Calculated properties

When an O atom (neighbours Zn at 1.88 Å (which has 2 O), Zn at 1.89 Å (4 O), In at 2.14 Å (5 O); 3.3 Å from the defect) at an O vacancy (charge 0; the missing O was bonded to 2 In, 1 Ga and 1 Zn; nearest metals Zn at 1.5 Å, Ga at 1.6 Å, In at 2.3 Å, In at 2.6 Å and Zn at 3.8 Å) in low-density a-InGaZnO4 model with ρ = 5.53 g·cm⁻³ (1 eV broadening, energy scale calibrated to ZnO's measured peak) is calculated with r²SCAN with half a core hole (remark: such values missed their lab check; a learned potential made the glass), the photon energy at which the O K-edge absorption cross section first reaches 0.25 Mb is 531.29 eV, the O K-edge XAS intensity-weighted average energy (IWAE, 528–548 eV) is 538.78 eV, the E_peak (O K-edge XAS, peak 1 of 2) is 533.1 eV and the position of the 2nd of 2 oxygen K-edge absorption peaks is 544.2 eV.